Relaxed structures from a DFT study of interstitial O near the interface of Al2O3 on 4H-SiC(0001)

They can include metastable forms and reference structures, such as a clean host or a free molecule. Learned potentials proposed many of the starting structures, and made any amorphous part.

A periodic cell (Al50C75H4O82Si75, charge -2), relaxed in r2SCAN:
286
Lattice="11.0974 0 0 -0.4268 11.0892 0 0.2194 0.2714 24.2736" pbc="T T T"
C 4.22 4.33 0.029
C 8.115 0.731 0.155
C 7.284 3.671 0.228
C 6.447 6.609 0.244
C 3.389 7.441 0.246
C 0.384 8.114 0.186
C 5.544 9.566 0.22
C 5.101 1.427 0.303
C 2.093 2.094 0.306
C 1.237 5.128 0.299
C 8.624 8.858 0.288
C 2.526 10.365 0.326
C -0.412 11.079 0.348
C 10.262 2.903 0.406
C 9.412 5.897 0.413
Si 4.683 6.085 0.693
Si 6.421 0.201 0.815
Si 5.536 3.196 0.765
Si 2.564 3.844 0.784
Si 1.662 6.912 0.822
Si 6.84 8.34 0.814
Si 8.507 2.425 0.887
Si 7.679 5.379 0.901
Si 3.871 9.125 0.902
Si 0.828 9.781 0.913
Si 8.942 10.617 0.869
Si 3.399 0.985 0.973
Si 0.459 1.697 1.03
Si 10.669 4.657 1.029
Si 9.867 7.624 0.973
C 6.418 0.236 2.742
C 5.546 3.202 2.716
C 2.562 3.927 2.733
C 4.686 6.144 2.669
C 1.706 6.888 2.747
C 6.862 8.376 2.734
C 3.431 0.975 2.838
C 8.535 2.45 2.792
C 7.689 5.406 2.794
C 9.835 7.635 2.839
C 3.846 9.128 2.784
C 0.863 9.84 2.805
C 8.978 10.607 2.777
C 0.434 1.708 2.882
C 10.674 4.664 2.87
Si 2.998 5.656 3.349
Si 5.136 7.868 3.345
Si 1.725 0.474 3.449
Si 9.811 1.232 3.442
Si 6.821 1.969 3.38
Si 3.855 2.721 3.394
Si 0.883 3.441 3.445
Si 8.951 4.173 3.439
Si 5.966 4.924 3.362
Si 0.021 6.406 3.443
Si 8.116 7.138 3.409
Si 2.146 8.607 3.406
Si 10.251 9.37 3.428
Si 7.267 10.102 3.386
Si 4.296 10.841 3.415
C 1.729 0.49 5.332
C 9.824 1.246 5.333
C 6.833 1.98 5.292
C 3.861 2.726 5.301
C 0.881 3.46 5.332
C 8.974 4.195 5.329
C 5.984 4.941 5.278
C 3.008 5.675 5.275
C 0.024 6.417 5.328
C 8.124 7.156 5.307
C 5.142 7.885 5.268
C 2.155 8.623 5.306
C 10.259 9.382 5.317
C 7.272 10.11 5.292
C 4.292 10.846 5.309
Si 6.422 0.253 5.923
Si 3.44 0.997 5.926
Si 0.448 1.732 5.939
Si 8.537 2.475 5.941
Si 5.568 3.223 5.919
Si 2.589 3.959 5.931
Si 10.69 4.692 5.944
Si 7.691 5.434 5.927
Si 4.712 6.17 5.912
Si 1.737 6.901 5.932
Si 9.834 7.655 5.931
Si 6.842 8.387 5.921
Si 3.867 9.12 5.92
Si 0.878 9.856 5.937
Si 8.975 10.609 5.935
C 6.425 0.262 7.809
C 3.446 1.011 7.811
C 0.459 1.743 7.823
C 8.545 2.489 7.831
C 5.584 3.239 7.812
C 2.595 3.968 7.824
C 10.696 4.704 7.829
C 7.708 5.452 7.816
C 4.722 6.186 7.816
C 1.741 6.91 7.825
C 9.842 7.669 7.811
C 6.848 8.401 7.817
C 3.87 9.136 7.818
C 0.888 9.863 7.82
C 8.985 10.621 7.816
Si 8.122 0.757 8.449
Si 5.157 1.512 8.432
Si 2.172 2.244 8.448
Si 10.264 2.974 8.44
Si 2.594 10.377 8.448
Si 10.706 11.099 8.435
Si 7.283 3.748 8.476
Si 4.304 4.462 8.456
Si 1.311 5.191 8.465
Si 9.416 5.954 8.453
Si 6.433 6.677 8.466
Si 3.445 7.417 8.462
Si 0.456 8.138 8.454
Si 8.558 8.899 8.45
Si 5.573 9.632 8.467
C 8.115 0.765 10.341
C 5.163 1.534 10.298
C 10.263 2.977 10.318
C 9.441 5.986 10.326
C 0.474 8.141 10.347
C 8.564 8.922 10.329
C 2.601 10.399 10.345
C 10.721 11.098 10.315
C 2.183 2.259 10.357
C 7.301 3.781 10.398
C 4.309 4.466 10.357
C 1.315 5.189 10.371
C 6.447 6.689 10.358
C 3.444 7.429 10.366
C 5.57 9.644 10.376
Si 3.477 1.039 10.947
Si 0.461 1.745 10.898
Si 8.551 2.493 10.9
Si 0.903 9.864 10.942
Si 8.996 10.644 10.925
Si 6.399 0.289 10.98
Si 5.596 3.243 10.977
Si 2.604 3.981 10.97
Si 10.678 4.718 10.952
Si 4.745 6.199 10.963
Si 1.743 6.904 10.985
Si 9.853 7.711 10.976
Si 6.86 8.416 11.002
Si 3.865 9.157 10.985
Si 7.772 5.535 11.061
H 0.468 1.713 12.376
O 10.578 4.69 12.538
H 4.71 6.176 12.456
O 6.21 0.383 12.608
O 3.606 1.113 12.605
O 8.485 2.431 12.554
O 5.584 3.154 12.634
O 2.706 3.997 12.642
O 1.845 6.877 12.649
O 9.775 7.922 12.627
O 6.913 8.327 12.6
O 3.743 9.277 12.638
O 0.905 9.682 12.583
O 9.131 10.762 12.553
O 8.004 5.752 12.683
Al 8.148 7.528 13.562
Al 4.306 10.917 13.551
Al 9.629 1.121 13.734
Al 6.919 2.359 13.702
Al 3.758 2.758 13.697
Al 9.387 4.183 13.722
Al 2.086 8.566 13.685
Al 10.254 9.513 13.711
Al 2.568 5.48 13.925
O 10.352 2.705 14.203
O 10.598 11.237 14.376
O 8.02 1.054 14.548
O 5.048 1.803 14.622
O 7.76 3.792 14.552
O 8.754 9.001 14.605
O 2.807 10.274 14.623
O 2.17 1.88 14.684
O 3.865 4.374 14.73
O 2.94 7.162 14.719
O 0.563 8.897 14.808
O 1.243 4.678 14.948
Al 1.197 11.193 14.897
Al 0.778 2.919 15.042
O 9.731 5.347 15.105
O 5.32 10.375 15.082
O 7.613 6.942 15.207
Al 7.803 5.234 15.643
Al 6.767 11.239 15.756
Al 0.137 5.633 15.975
Al 3.982 9.66 16.066
Al 8.184 8.478 16.224
Al 4.915 1.543 16.357
Al 4.438 4.493 16.394
O 6.215 4.537 16.511
Al 2.88 7.257 16.489
O 1.022 7.01 16.594
O 0.162 2.453 16.655
Al 0.459 8.754 16.661
O 0.768 10.892 16.652
O 6.619 1.591 16.768
O 4.585 8.041 16.847
O 2.409 9.007 16.851
O 7.406 10.093 16.916
O 3.736 11.182 17.015
O 9.759 8.623 17.076
O 4.147 2.896 17.182
O 3.241 5.615 17.236
O 8.573 4.9 17.303
Al 7.279 3.257 17.457
O 0.282 4.879 17.644
O 7.278 7.523 17.691
Al 0.468 1.114 17.806
Al 10.302 3.492 17.803
Al 2.164 10.648 17.789
O 8.836 2.528 18.003
Al 5.626 7.82 18.276
O 2.152 1.24 18.403
Al 1.876 5.274 18.427
Al 8.426 6.354 18.363
O 0.59 9.05 18.598
O 9.874 11.192 18.605
Al 3.485 2.339 18.732
Al 7.116 10.365 18.686
Al 9.904 9.072 18.892
O 6.534 3.515 19.015
O 5.549 9.554 18.95
O 10.959 2.511 19.217
O 2.448 3.72 19.189
O 9.702 7.191 19.271
O 2.711 10.142 19.344
Al 9.3 1.408 19.378
O 7.486 0.878 19.483
O 4.759 1.303 19.566
O 5.313 6.496 19.55
O 1.736 6.62 19.607
O 8.224 9.385 19.595
O 7.911 5.581 19.822
Al 1.843 8.54 19.782
Al 4.322 10.562 19.799
Al 6.244 4.967 20.092
Al 6.201 2.23 20.197
Al 1.324 2.897 20.385
O 3.466 8.332 20.555
Al 9.292 6.364 20.834
O 5.104 3.66 20.886
O 0.59 4.444 20.901
O 10.204 9.627 21.03
O 1.29 1.215 21.068
Al 4.429 7.053 21.067
O 9.559 1.09 21.186
Al 1.497 5.981 21.329
Al 8.471 9.268 21.399
O 1.377 9.011 21.514
Al 10.618 11.295 21.496
O 3.336 5.74 21.591
O 4.486 10.426 21.553
O 10.929 6.862 21.668
O 8.28 7.523 21.713
O 7.275 2.41 21.75
O 2.703 2.952 21.835
O 9.141 4.862 21.941
O 6.521 5.316 21.931
O 5.747 7.982 21.883
O 7.227 10.429 21.975
Al 2.99 9.432 22.078
Al 3.971 4.157 22.185
Al 8.237 1.011 22.395
Al 10.782 4.461 22.407
Al 7.637 4.03 22.529
Al -0.064 8.513 22.47
Al 5.729 9.665 22.529
Al 6.908 6.89 22.592
Al 2.093 1.497 22.739
O 1.135 5.283 23.133
O 3.514 8.094 23.113
O 2.61 10.933 23.123
O 0.488 0.418 23.183
O 10.525 2.968 23.22
O 9.33 9.235 23.159
H 5.236 1.655 23.48
H 9.657 6.253 23.601

A periodic cell (Al50C75H4O82Si75, charge +1, net moment 1 μB), relaxed in r2SCAN:
286
Lattice="11.0974 0 0 -0.4268 11.0892 0 0.2194 0.2714 24.2736" pbc="T T T"
C 8.073 0.839 0.129
C 10.254 3.176 0.243
C 7.264 3.769 0.214
C 4.246 4.425 0.174
C 6.482 6.672 0.216
C 0.459 8.111 0.168
C 8.71 8.962 0.237
C 5.611 9.623 0.177
O 10.683 0.562 0.336
C 5.117 1.53 0.309
C 3.436 7.494 0.262
C 2.688 10.428 0.255
C 2.146 2.291 0.361
C 1.28 5.211 0.404
C 9.427 6.021 0.422
Si 6.41 0.279 0.812
Si 8.539 2.567 0.807
Si 5.568 3.274 0.848
Si 4.731 6.182 0.762
Si 6.896 8.411 0.813
Si 1.027 9.743 0.802
Si 0.378 2.027 0.925
Si 7.709 5.467 0.905
Si 1.716 6.97 0.87
Si 3.969 9.175 0.888
Si 8.818 10.74 0.874
Si 3.454 1.047 0.976
Si 2.614 4.035 1.011
Si 9.926 7.721 0.977
Si 10.669 4.808 1.074
C 6.432 0.307 2.726
C 8.563 2.541 2.729
C 4.719 6.228 2.701
C 6.885 8.445 2.723
C 0.882 9.946 2.694
C 8.981 10.687 2.732
C 3.446 1.063 2.815
C 0.451 1.83 2.768
C 5.574 3.277 2.751
C 7.711 5.484 2.789
C 1.738 6.973 2.774
C 9.866 7.721 2.83
C 3.876 9.207 2.762
C 2.595 4.026 2.851
C 10.691 4.766 2.896
Si 1.73 0.57 3.389
Si 9.826 1.326 3.4
Si 6.858 2.039 3.374
Si 3.889 2.793 3.44
Si 8.97 4.254 3.445
Si 5.998 5.003 3.393
Si 3.032 5.765 3.42
Si 8.145 7.214 3.411
Si 5.165 7.948 3.365
Si 2.169 8.701 3.392
Si 10.276 9.454 3.385
Si 7.274 10.17 3.387
Si 4.314 10.914 3.414
Si 0.886 3.54 3.475
Si 0.045 6.499 3.469
C 1.735 0.566 5.28
C 9.848 1.313 5.288
C 6.862 2.04 5.277
C 3.883 2.786 5.318
C 0.892 3.522 5.339
C 8.988 4.257 5.324
C 6.003 5.007 5.289
C 3.029 5.752 5.309
C 0.042 6.487 5.338
C 8.143 7.222 5.3
C 5.159 7.957 5.271
C 2.167 8.704 5.286
C 10.282 9.456 5.279
C 7.291 10.174 5.278
C 4.306 10.915 5.296
Si 6.44 0.316 5.918
Si 3.448 1.056 5.923
Si 0.462 1.793 5.935
Si 8.559 2.535 5.934
Si 5.595 3.282 5.927
Si 2.606 4.023 5.946
Si 7.711 5.499 5.934
Si 4.735 6.239 5.932
Si 1.75 6.979 5.946
Si 9.851 7.726 5.928
Si 6.862 8.45 5.924
Si 3.881 9.189 5.922
Si 0.89 9.932 5.923
Si 8.996 10.675 5.917
Si 10.702 4.758 5.954
C 6.436 0.311 7.8
C 3.451 1.057 7.803
C 0.471 1.789 7.814
C 8.562 2.533 7.817
C 5.602 3.285 7.81
C 2.607 4.018 7.826
C 10.708 4.753 7.83
C 7.725 5.503 7.813
C 4.739 6.239 7.819
C 1.751 6.968 7.828
C 9.855 7.725 7.804
C 6.861 8.452 7.81
C 3.879 9.189 7.816
C 0.898 9.92 7.806
C 8.998 10.673 7.8
Si 8.133 0.803 8.441
Si 5.166 1.555 8.426
Si 2.182 2.29 8.449
Si 10.276 3.016 8.438
Si 4.32 4.512 8.449
Si 8.568 8.947 8.445
Si 10.715 11.146 8.437
Si 7.304 3.792 8.464
Si 1.322 5.241 8.466
Si 9.431 6.003 8.453
Si 6.449 6.726 8.465
Si 3.457 7.465 8.461
Si 0.465 8.195 8.454
Si 5.587 9.678 8.464
Si 2.6 10.427 8.451
C 8.118 0.795 10.336
C 5.169 1.565 10.296
C 10.269 3 10.315
C 4.324 4.503 10.343
C 9.451 6.015 10.325
C 6.457 6.721 10.35
C 0.476 8.18 10.348
C 8.567 8.951 10.322
C 10.723 11.131 10.321
C 2.191 2.293 10.358
C 7.319 3.809 10.382
C 1.322 5.22 10.371
C 3.45 7.46 10.358
C 5.581 9.675 10.373
C 2.603 10.437 10.355
Si 0.468 1.776 10.908
Si 8.559 2.514 10.9
Si 5.617 3.279 10.929
Si 8.995 10.666 10.916
Si 6.404 0.317 10.979
Si 3.48 1.077 10.958
Si 2.619 4.015 10.952
Si 10.683 4.737 10.951
Si 7.777 5.558 11.045
Si 4.756 6.236 10.957
Si 1.744 6.936 10.973
Si 9.853 7.736 10.969
Si 6.868 8.44 11.009
Si 3.873 9.183 10.962
Si 0.903 9.898 10.96
H 0.489 1.732 12.386
H 4.721 6.207 12.449
O 10.573 4.652 12.535
O 6.199 0.402 12.618
O 3.624 1.164 12.634
O 8.466 2.438 12.565
O 5.611 3.191 12.603
O 2.777 4.018 12.633
O 1.825 6.888 12.636
O 9.751 7.906 12.625
O 6.911 8.313 12.609
O 3.759 9.279 12.615
O 0.894 9.702 12.608
O 9.084 10.738 12.551
O 7.982 5.73 12.673
Al 4.266 10.857 13.497
Al 4.022 2.893 13.554
Al 8.104 7.431 13.564
Al 6.911 2.313 13.721
Al 9.37 4.076 13.678
Al 2.041 8.5 13.668
Al 10.164 9.437 13.7
Al 9.577 1.041 13.768
Al 2.561 5.41 13.932
O 10.334 2.61 14.195
O 10.468 11.11 14.447
O 7.971 1.015 14.607
O 5.111 1.884 14.625
O 7.731 3.744 14.571
O 8.705 8.897 14.633
O 2.748 10.139 14.615
O 3.941 4.372 14.734
O 2.901 7.077 14.718
O 0.51 8.816 14.798
O 2.026 1.628 14.935
Al 1.085 10.995 14.886
O 1.276 4.527 14.965
Al 0.721 2.771 15.107
O 9.757 5.228 15.053
O 5.21 10.396 15.11
O 7.617 6.813 15.249
Al 7.918 5.113 15.696
Al 6.702 11.16 15.776
Al 0.145 5.49 15.954
Al 3.879 9.579 16.041
Al 8.166 8.362 16.236
Al 4.736 1.385 16.262
Al 4.446 4.395 16.419
Al 2.86 7.15 16.475
O 0.997 6.883 16.6
Al 0.399 8.61 16.633
O 10.981 2.355 16.717
O 6.234 4.369 16.746
O 0.592 10.651 16.675
O 4.562 7.966 16.809
O 6.402 1.367 16.884
O 2.354 8.873 16.867
O 7.417 10.029 16.921
O 3.547 11.078 17.02
O 4.066 2.782 17.156
O 9.722 8.451 17.156
O 8.827 4.963 17.297
O 3.255 5.527 17.267
Al 0.342 0.938 17.63
O 0.329 4.714 17.611
Al 6.873 2.928 17.667
O 7.295 7.405 17.73
Al 10.028 3.565 17.765
Al 2.01 10.459 17.821
O 8.547 2.536 18.059
Al 5.627 7.742 18.207
O 1.951 1.118 18.354
Al 1.861 5.179 18.397
Al 8.557 6.328 18.358
Al 3.319 2.168 18.63
O 0.588 8.936 18.614
Al 7.109 10.294 18.689
O 5.545 9.457 18.88
O 10.447 0.302 18.989
Al 9.932 8.801 19
O 2.357 3.582 19.223
O 6.145 3.404 19.338
O 10.536 2.828 19.369
O 9.809 7.037 19.361
O 2.653 10.027 19.377
O 4.613 1.157 19.487
Al 9.153 1.554 19.491
O 5.361 6.412 19.509
O 8.226 9.281 19.548
O 7.408 0.788 19.575
O 1.712 6.433 19.684
Al 4.297 10.427 19.671
O 8.092 5.376 19.771
Al 1.839 8.359 19.781
Al 6.426 5.049 19.954
Al 0.983 2.907 20.16
Al 5.92 2.006 20.449
O 3.487 8.152 20.503
Al 9.414 6.188 20.912
O 10.196 9.455 20.872
O 1.473 1.378 21.026
Al 4.443 6.875 21.046
Al 10.668 11.232 20.987
O 0.696 4.223 21.248
O 9.612 1.14 21.277
Al 1.489 5.859 21.446
Al 8.477 9.106 21.369
O 4.539 10.319 21.43
O 1.425 8.905 21.47
O 4.388 2.56 21.59
O 3.41 5.49 21.612
O 8.238 7.322 21.615
O 10.965 6.794 21.74
O 7.182 2.313 21.794
O 6.396 5.112 21.795
O 5.739 7.866 21.85
O 9.212 4.653 22.029
Al 3.05 9.298 21.991
O 7.277 10.324 21.951
Al 2.965 1.429 22.099
Al 8.232 0.911 22.386
Al 7.62 3.933 22.525
Al -0.033 8.579 22.461
Al 5.759 9.576 22.487
Al 3.91 4.068 22.61
Al 6.879 6.758 22.559
O -0.045 10.739 22.733
Al 10.824 4.288 22.756
O 2.784 10.934 23.006
O 3.55 8.041 23.108
O 9.267 9.002 23.108
O 2.567 2.795 23.176
O 1.235 5.283 23.253
H 5.327 1.788 23.489
H 9.713 6.335 23.608
C 0.34 11.132 23.921

A periodic cell (Al50C75H4O82Si75, charge -1, net moment 1 μB), relaxed in r2SCAN:
286
Lattice="11.0974 0 0 -0.4268 11.0892 0 0.2194 0.2714 24.2736" pbc="T T T"
C 4.221 4.339 0.03
C 8.113 0.727 0.149
C 7.284 3.671 0.225
C 6.446 6.61 0.243
C 3.38 7.455 0.241
C 0.375 8.117 0.188
C 5.539 9.57 0.218
C 0.006 0.005 0.326
C 5.104 1.434 0.298
C 2.096 2.101 0.306
C 1.232 5.131 0.289
C 8.62 8.852 0.285
C 2.513 10.378 0.312
C 10.257 2.894 0.385
C 9.411 5.888 0.413
Si 4.688 6.088 0.703
Si 6.422 0.2 0.818
Si 5.542 3.199 0.773
Si 2.579 3.85 0.795
Si 1.666 6.916 0.835
Si 6.838 8.337 0.82
Si 8.502 2.416 0.89
Si 7.678 5.375 0.907
Si 3.876 9.129 0.913
Si 0.834 9.773 0.921
Si 8.938 10.61 0.876
Si 3.41 0.99 0.975
Si 0.481 1.698 1.046
Si 10.678 4.656 1.04
Si 9.867 7.616 0.982
C 6.418 0.238 2.741
C 5.546 3.205 2.717
C 2.561 3.932 2.734
C 4.685 6.149 2.671
C 1.705 6.89 2.749
C 6.861 8.378 2.735
C 3.431 0.978 2.834
C 8.536 2.451 2.789
C 7.688 5.407 2.794
C 9.834 7.635 2.84
C 3.843 9.133 2.785
C 0.86 9.845 2.8
C 8.979 10.609 2.775
C 0.433 1.713 2.884
C 10.674 4.663 2.872
Si 9.809 1.233 3.449
Si 6.822 1.971 3.386
Si 3.858 2.724 3.401
Si 8.95 4.174 3.445
Si 5.966 4.926 3.37
Si 3 5.659 3.361
Si 8.114 7.139 3.416
Si 5.138 7.871 3.355
Si 2.147 8.61 3.414
Si 10.248 9.369 3.435
Si 7.267 10.103 3.392
Si 4.299 10.844 3.423
Si 1.729 0.477 3.456
Si 0.886 3.445 3.457
Si 0.02 6.407 3.452
C 1.729 0.492 5.332
C 9.824 1.247 5.333
C 6.834 1.982 5.292
C 3.861 2.728 5.301
C 0.882 3.462 5.335
C 8.974 4.196 5.329
C 5.984 4.943 5.279
C 3.008 5.677 5.278
C 0.024 6.418 5.33
C 8.123 7.158 5.308
C 5.141 7.888 5.27
C 2.155 8.625 5.306
C 10.259 9.383 5.318
C 7.273 10.112 5.292
C 4.293 10.849 5.31
Si 6.423 0.255 5.929
Si 3.44 0.999 5.932
Si 0.448 1.734 5.946
Si 8.537 2.477 5.947
Si 5.569 3.225 5.925
Si 2.59 3.962 5.939
Si 7.691 5.436 5.934
Si 4.712 6.172 5.92
Si 1.736 6.903 5.94
Si 9.832 7.656 5.938
Si 6.842 8.389 5.928
Si 3.867 9.122 5.926
Si 0.877 9.858 5.944
Si 8.975 10.611 5.941
Si 10.69 4.693 5.951
C 6.425 0.264 7.811
C 3.446 1.013 7.812
C 0.459 1.744 7.824
C 8.545 2.49 7.832
C 5.584 3.24 7.813
C 2.596 3.97 7.825
C 10.696 4.705 7.83
C 7.708 5.453 7.817
C 4.722 6.187 7.817
C 1.742 6.912 7.826
C 9.843 7.67 7.812
C 6.848 8.403 7.818
C 3.87 9.138 7.819
C 0.888 9.865 7.821
C 8.985 10.623 7.817
Si 5.158 1.514 8.436
Si 10.264 2.975 8.444
Si 10.706 11.1 8.44
Si 8.122 0.758 8.454
Si 2.173 2.246 8.453
Si 7.283 3.749 8.48
Si 4.305 4.464 8.461
Si 1.312 5.193 8.469
Si 9.416 5.955 8.457
Si 6.434 6.678 8.47
Si 3.446 7.419 8.467
Si 0.456 8.14 8.458
Si 8.558 8.9 8.455
Si 5.574 9.634 8.473
Si 2.594 10.378 8.453
C 8.115 0.766 10.342
C 5.163 1.535 10.299
C 10.264 2.977 10.319
C 9.441 5.987 10.327
C 0.474 8.141 10.348
C 8.564 8.923 10.33
C 2.6 10.399 10.346
C 10.721 11.099 10.316
C 2.184 2.26 10.357
C 7.301 3.782 10.397
C 4.31 4.467 10.357
C 1.316 5.19 10.371
C 6.447 6.69 10.359
C 3.445 7.43 10.367
C 5.571 9.645 10.378
Si 3.477 1.04 10.949
Si 0.462 1.746 10.902
Si 8.552 2.494 10.902
Si 0.903 9.864 10.945
Si 8.997 10.645 10.928
Si 6.4 0.291 10.983
Si 5.597 3.244 10.979
Si 2.605 3.982 10.972
Si 10.679 4.718 10.954
Si 4.746 6.2 10.966
Si 1.744 6.905 10.987
Si 9.853 7.711 10.979
Si 6.861 8.417 11.006
Si 3.866 9.159 10.989
Si 7.773 5.535 11.063
H 0.471 1.714 12.378
O 10.58 4.689 12.539
H 4.711 6.177 12.459
O 6.211 0.387 12.611
O 3.605 1.114 12.606
O 8.485 2.436 12.555
O 5.583 3.154 12.635
O 2.709 3.999 12.642
O 1.847 6.877 12.649
O 9.776 7.92 12.628
O 6.913 8.324 12.603
O 3.743 9.28 12.64
O 0.905 9.68 12.585
O 9.132 10.762 12.555
O 8.004 5.747 12.684
Al 8.149 7.523 13.562
Al 4.304 10.92 13.552
Al 9.633 1.114 13.739
Al 6.919 2.353 13.701
Al 3.766 2.763 13.694
Al 9.385 4.173 13.716
Al 2.084 8.564 13.685
Al 10.256 9.508 13.712
Al 2.574 5.482 13.923
O 10.356 2.7 14.199
O 10.603 11.23 14.378
O 8.021 1.051 14.55
O 5.048 1.801 14.62
O 7.763 3.784 14.558
O 8.752 9 14.603
O 2.803 10.276 14.626
O 2.174 1.885 14.687
O 3.875 4.377 14.728
O 2.944 7.164 14.718
O 0.56 8.878 14.806
O 1.249 4.681 14.944
Al 1.202 11.205 14.896
Al 0.78 2.924 15.037
O 9.734 5.338 15.101
O 5.314 10.378 15.087
O 7.623 6.934 15.211
Al 7.82 5.226 15.644
Al 6.766 11.231 15.753
Al 0.142 5.633 15.967
Al 3.974 9.663 16.065
Al 8.186 8.473 16.217
Al 4.906 1.533 16.351
Al 4.449 4.492 16.389
O 6.229 4.533 16.519
Al 2.887 7.256 16.485
O 1.031 7.003 16.602
O 0.155 2.46 16.651
Al 0.464 8.746 16.652
O 0.767 10.895 16.65
O 6.608 1.576 16.771
O 4.587 8.046 16.843
O 2.407 9.004 16.858
O 7.407 10.088 16.917
O 3.725 11.181 17.025
O 9.763 8.616 17.07
O 4.15 2.894 17.178
O 3.253 5.615 17.233
O 8.606 4.89 17.31
Al 7.268 3.23 17.444
O 0.282 4.877 17.637
O 7.288 7.519 17.691
Al 0.46 1.117 17.79
Al 10.273 3.508 17.781
Al 2.152 10.645 17.797
O 8.828 2.505 17.977
Al 5.634 7.821 18.261
O 2.137 1.242 18.416
Al 1.875 5.276 18.404
Al 8.44 6.351 18.357
O 0.588 9.056 18.597
O 9.881 11.193 18.616
Al 3.479 2.339 18.721
Al 7.115 10.367 18.682
Al 9.901 9.072 18.872
O 6.548 3.509 19.013
O 5.551 9.552 18.956
O 10.934 2.528 19.215
O 2.446 3.724 19.182
O 9.705 7.196 19.277
Al 9.298 1.415 19.368
O 2.707 10.142 19.355
O 7.484 0.876 19.491
O 5.321 6.492 19.534
O 4.753 1.306 19.566
O 1.737 6.619 19.597
O 8.231 9.39 19.593
O 7.915 5.582 19.819
Al 1.843 8.534 19.77
Al 4.321 10.568 19.791
Al 6.25 4.963 20.076
Al 6.2 2.227 20.189
Al 1.307 2.899 20.353
O 3.463 8.323 20.555
Al 9.283 6.361 20.828
O 5.108 3.664 20.875
O 0.601 4.445 20.905
Al 4.44 7.044 21.035
O 1.284 1.228 21.076
O 10.204 9.628 21.054
O 9.553 1.095 21.188
Al 1.511 5.982 21.308
Al 8.467 9.266 21.39
O 1.372 8.988 21.513
Al 10.612 11.303 21.48
O 3.342 5.746 21.588
O 4.475 10.426 21.553
O 10.924 6.839 21.68
O 8.279 7.523 21.717
O 7.262 2.406 21.756
O 2.714 2.96 21.841
O 9.135 4.856 21.943
O 6.517 5.315 21.927
O 5.736 7.977 21.884
O 7.222 10.421 21.976
Al 2.988 9.419 22.058
Al 3.98 4.163 22.17
Al 8.223 1.005 22.381
Al 10.784 4.49 22.395
Al 7.628 4.027 22.52
Al -0.073 8.503 22.459
Al 5.72 9.661 22.521
Al 6.902 6.888 22.587
Al 2.104 1.517 22.726
O 1.145 5.287 23.139
O 3.506 8.105 23.125
O 2.586 10.922 23.124
O 0.474 0.456 23.193
O 10.534 2.992 23.228
O 9.324 9.23 23.169
H 5.242 1.664 23.474
H 9.653 6.245 23.601
